First-principles data

vdW-DF-C09 run on ordered In0.5Al0.5N (space group R3m, no. 160), +1.5% biaxial strain in the (10-10) plane finished: calculated VBM–CBM gap = 0.78 eV [measured: In0.5Al0.5N (alloy, wurtzite, P63mc): optical gap 2.56 eV (film, sputtered on sapphire, degenerate n-type 10^20-10^21 cm-3, Burstein-Moss shifted)]